When AlCdInO4 (R3m) is calculated with AM05, the calculated Eg^dir is 1.102 eV.

When ScCuSe2 (R-3m) is calculated with GLLB-SC, the calculated Eg^dir is 2.782 eV.

We ran RS-DDH on HfN2O6F2 (P-3m1) and found that its calculated Eg^dir is 6.592 eV.

When Li2ClBr (P-4m2) is calculated with DD-r²SCANH, the calculated Eg^dir is 8.428 eV.

When ordered Mg0.5Cd0.25Zn0.25Se (R3m) (lattice parameters set to Mg2CdZnS4 values) is calculated with B1WC, the calculated Eg^dir is 2.607 eV.

We ran DFT-HSE06 on BeCdO2 (I-42d) (at 1.5 GPa) and found that its calculated Eg^dir is 3.023 eV.

When Al2BInN4 (P-42m) (at 2.5 GPa) is calculated with DFT-HSE06, the calculated Eg^dir is 3.401 eV.

When Mg3O4V (P2/c) (-3.6% (100) biaxial strain, out-of-plane dimension fixed) is calculated with GW (G0W0 from r²SCAN), the calculated Eg^dir is 3.807 eV.

We ran DFT-HSE06 on ordered In2S2Te0.5Se0.5 (Imm2) and found that its calculated Eg^dir is 2.472 eV.

When Ca3F2Ge (Cmcm) is calculated with DFT-HSE06, the calculated Eg^dir is 1.445 eV, the modulus of rigidity (Hill average) is 26.71 GPa, the Young's modulus (Voigt–Reuss–Hill average) is 66.81 GPa, the νH is 0.250, the longitudinal acoustic velocity (polycrystalline average) is 5.226 km/s and the transverse sound velocity vt of the polycrystalline aggregate is 3.016 km/s.

We ran GW (G0W0 from HSE06) on Ga5Al2PAs6 (R3m) and found that its calculated Eg^dir is 2.066 eV.

We ran DFT-HSE06 on As2BaMg2O8 (R-3) and found that its calculated Eg^dir is 5.748 eV.

When ordered Zn0.5Cd0.5O (I-42d) (at 12 GPa) is calculated with DD-r²SCANH, the calculated Eg^dir is 1.944 eV.

When BiLiRuZr (F-43m) is calculated with DFT (LDA), the calculated Eg^dir is 1.253 eV.

When half-Heusler CoGeV is calculated with LDA (VWN), the calculated Eg^dir is 1.169 eV.

When zinc-blende Si0.5Ge0.5 (+0.5% uniaxial deformation along [110]) is calculated with HSEsol, the calculated Eg^dir is 2.464 eV.

When GeO4Zr (Cmmm) (-2.25% (010) biaxial strain, out-of-plane dimension fixed) is calculated with mBEEF, the calculated Eg^dir is 2.267 eV.

We ran DFT-HSE06 on ordered In0.5Ga0.5P0.25Sb0.75 (Cm) (at 3 GPa) and found that its calculated Eg^dir is 0.918 eV.

When N4Sc2SnZn (I-4) (lattice parameters set to ZnAl2SnN4 values) is calculated with SCAN0, the calculated Eg^dir is 5.335 eV.

When AlO4W (C2/m) (+2% (001) biaxial strain, out-of-plane dimension fixed) is calculated with DFT-HSE06, the calculated Eg^dir is 2.347 eV and the average in-plane stress (σxx + σyy)/2 (tensile > 0) is 11.60 GPa.

We ran r²SCAN+rVV10 on AgGaSe2 (P42/m) and found that its calculated Eg^dir is 2.733 eV. Experimentally, AgGaSe2 (I-42d) has a band gap of 1.83 eV.

When AsHKNa (P3m1) (lattice parameters set to KNaPH values) is calculated with HISS, the calculated Eg^dir is 2.332 eV.

When SrInGaSnO6 (R3) (on the lattice of SrAlInSnO6) is calculated with GW (G0W0 from r²SCAN), the calculated Eg^dir is 3.922 eV.

When Cl3H4NSn (R3) is calculated with DFT-HSE06, the calculated Eg^dir is 3.741 eV.